Calculated properties

compound & symmetry & functional & result \\
\hline
VZr$_{5}$C$_{6}$ & C2/m, no. 12 & r2SCAN & mass density 6.468 g/cm³; average nearest-neighbor distance ⟨d$_{NN}$⟩ 2.269 Å; a 5.668 Å; length of lattice vector b 9.819 Å; cell parameter along the c axis 5.668 Å; conventional-cell β 109.5 degrees \\
TaCo$_{6}$Al$_{5}$ & Cmmm, no. 65 & r2SCAN & volume per atom 11.9 Å3/atom \\